First-principles data

- Si2Zr (Cmcm), tungsten incorporated on the zirconium sublattice (W(Zr)): optB86b-vdW on r2SCAN geometries (remark: not checked against measurements) dissolution energy of W with elemental bulk W and Zr as reference states 2.80 eV
- indium interstitial in amorphous La2O3, net charge +1, Fermi energy at midgap, cell average over ground-state sites: PBEsol on r2SCAN geometries (remark: not checked against measurements; a learned potential made the glass; the glass settled further in some cells; this method may prefer other sites) E_sol (ref. bulk In) -0.40 eV, formation energy with μ_In set to the energy of an isolated In atom -3.12 eV